Simulation summary

Compound	Space group	Case	experiment	Functional	Remark	Result
InGaB2P4	C2, #5	ordered C2 structure	-	HSE	-	theoretical density 4.118 g/cm3; ⟨d_NN⟩ 2.130 Å; unit-cell edge length a 9.973 Å; cell parameter along the b axis 10.69 Å; unit-cell edge length c 7.897 Å; interaxial angle β in the conventional cell 108.4 °
VPbO2	R-3m, #166	-	-	GGA-PBEsol	-	theoretical density 8.473 g/cm3; ⟨d_NN⟩ 2.139 Å; unit-cell edge length a 3.086 Å; unit-cell edge length c 20.68 Å; mean distance between the lead site and the 2 closest atoms 2.490 Å
CaZnOTe	P6_3mc, #186	-	-	GGA-PBEsol	-	theoretical density 4.935 g/cm3; ⟨d_NN⟩ 2.191 Å; unit-cell edge length a 4.009 Å; unit-cell edge length c 12.04 Å; mean distance between the calcium site and the 3 closest atoms 2.356 Å
ordered CdS0.5Se0.5	C2/m, #12	-	-	HSE	-	theoretical density 6.442 g/cm3; ⟨d_NN⟩ 2.770 Å
ScGa	Pnma	-	-	r²SCAN	-	theoretical density 4.801 g/cm3; ⟨d_NN⟩ 2.689 Å; unit-cell edge length a 7.436 Å; cell parameter along the b axis 3.896 Å; unit-cell edge length c 5.476 Å; mean distance between the gallium site and the 2 closest atoms 2.524 Å
Ga4AlAsP4	Imm2	-	-	r²SCAN	-	theoretical density 4.036 g/cm3; ⟨d_NN⟩ 2.374 Å; unit-cell edge length a 3.889 Å; cell parameter along the b axis 3.889 Å; unit-cell edge length c 27.46 Å; mean distance between the phosphorus site and the 4 closest atoms 2.369 Å
MgLaAgGa2	I-4m2, #119	-	-	r²SCAN	-	theoretical density 6.299 g/cm3; ⟨d_NN⟩ 2.733 Å; unit-cell edge length a 4.375 Å; unit-cell edge length c 11.31 Å; mean distance between the gallium site and the 5 closest atoms 2.659 Å
Ba2MnSe4	I4/mmm, #139	-	-	r²SCAN	not the ground state	theoretical density 5.372 g/cm3; ⟨d_NN⟩ 2.726 Å; unit-cell edge length a 4.962 Å; unit-cell edge length c 16.20 Å; first-shell ⟨d⟩ at the Se site 2.511 Å
InAl2N2Sb	P3m1, #156	-	-	r²SCAN	-	theoretical density 4.880 g/cm3; ⟨d_NN⟩ 2.076 Å; unit-cell edge length a 3.240 Å; unit-cell edge length c 11.93 Å; mean distance between the antimony site and the 4 closest atoms 3.111 Å
cubic perovskite BaMoO3	-	-	density = 7.079 g/cm³ (perovskite type, X-ray cell volume), a = 4.04 Å (cubic perovskite)	GGA-PBEsol	-	theoretical density 7.237 g/cm3; ⟨d_NN⟩ 2.172 Å; unit-cell edge length a 4.011 Å; mean distance between the barium site and the 12 closest atoms 2.836 Å
Hf4Ta4MnFe7	P-43m, #215	-	-	GGA-PBEsol	-	theoretical density 13.66 g/cm3; ⟨d_NN⟩ 2.645 Å; unit-cell edge length a 6.118 Å; mean distance between the iron site and the 8 closest atoms 2.649 Å
Hf2WNi4Ge4	Immm, #71	-	-	r²SCAN	-	theoretical density 11.31 g/cm3; ⟨d_NN⟩ 2.436 Å; unit-cell edge length a 3.908 Å; cell parameter along the b axis 6.285 Å; unit-cell edge length c 12.74 Å; mean distance between the tungsten site and the 6 closest atoms 2.668 Å
La3Rh2ZnGa2	Ima2, #46	-	-	GGA-PBEsol	-	theoretical density 7.735 g/cm3; ⟨d_NN⟩ 2.809 Å; unit-cell edge length a 8.118 Å; cell parameter along the b axis 12.42 Å; unit-cell edge length c 7.046 Å
Hf3VSe8	R-3m, #166	-	-	rev-vdW-DF2	-	theoretical density 6.923 g/cm3; ⟨d_NN⟩ 2.603 Å; unit-cell edge length a 7.300 Å; unit-cell edge length c 18.99 Å; mean distance between the selenium site and the 3 closest atoms 2.635 Å
MgLa2N	P6_3/mmc, #194	-	-	r²SCAN	-	theoretical density 4.961 g/cm3; ⟨d_NN⟩ 2.821 Å; unit-cell edge length a 3.652 Å; unit-cell edge length c 18.32 Å; mean distance between the lanthanum site and the 3 closest atoms 2.544 Å
MgBe3Se4	P-43m, #215	-1.5% (001) biaxial strain	-	HSE	-	theoretical density 4.034 g/cm3; ⟨d_NN⟩ 2.283 Å; min. Be–1NN distance 2.256 Å; distance from Be to its farthest first-shell neighbor 2.265 Å; lattice strain Δd/d_0 of the (001) planes 1.413 %
BeMgHgSe3	Cm, #8	-	-	HSE	-	theoretical density 5.499 g/cm3; ⟨d_NN⟩ 2.361 Å; unit-cell edge length a 13.45 Å; cell parameter along the b axis 4.013 Å; unit-cell edge length c 5.838 Å; interaxial angle β in the conventional cell 115.5 °
Pb3SnS4	C2/m, #12	C2/m-type order, 46% pairs of dissimilar atoms	-	HSE	-	theoretical density 6.913 g/cm3; ⟨d_NN⟩ 2.940 Å; unit-cell edge length a 14.53 Å; cell parameter along the b axis 8.389 Å; unit-cell edge length c 7.262 Å; interaxial angle β in the conventional cell 109.5 °
Zr2VW3	P4/mmm, #123	-	-	r²SCAN	-	theoretical density 12.55 g/cm3; ⟨d_NN⟩ 2.777 Å; unit-cell edge length a 3.216 Å; unit-cell edge length c 10.04 Å; mean distance between the zirconium site and the 14 closest atoms 3.056 Å
strontium hexaboride	Pm-3m, #221	-	density = 3.39 g/cm³ (288 K), a = 4.2 Å (CaB6 type (D21))	r²SCAN	-	theoretical density 3.439 g/cm3; ⟨d_NN⟩ 1.902 Å; unit-cell edge length a 4.191 Å; mean distance between the strontium site and the 24 closest atoms 3.084 Å
Zr2Si	I4/mmm	-	Zr2Si (C16, I4/mcm): density = 6 g/cm³	r²SCAN	-	theoretical density 5.976 g/cm3; ⟨d_NN⟩ 2.771 Å; unit-cell edge length a 3.912 Å; unit-cell edge length c 15.29 Å; shortest Zr–X distance (X any atom) 2.766 Å
Rh2ZnPdBi8	Pmmm, #47	-	-	r²SCAN	-	theoretical density 10.87 g/cm3; ⟨d_NN⟩ 2.906 Å
WTaPd4	P4/mmm, #123	-	-	r²SCAN	-	theoretical density 14.18 g/cm3; ⟨d_NN⟩ 2.762 Å; unit-cell edge length a 2.796 Å; unit-cell edge length c 11.85 Å; mean distance between the tantalum site and the 12 closest atoms 2.787 Å
MgIn2GeN4	Pmm2, #25	-	-	r²SCAN	-	theoretical density 5.966 g/cm3; ⟨d_NN⟩ 2.023 Å; unit-cell edge length a 3.513 Å; cell parameter along the b axis 4.620 Å; unit-cell edge length c 6.561 Å; mean distance between the germanium site and the 5 closest atoms 2.097 Å